DFT results

PZO (Amm2), electrons as charge carriers; r2SCAN with spin–orbit coupling; peak τ-scaled power factor σS²/τ at 300 K 5.3 ×10¹⁰ W/(m K² s); peak τ-scaled power factor σS²/τ at 600 K 14 ×10¹⁰ W/(m K² s); peak τ-scaled power factor σS²/τ at 900 K 26 ×10¹⁰ W/(m K² s)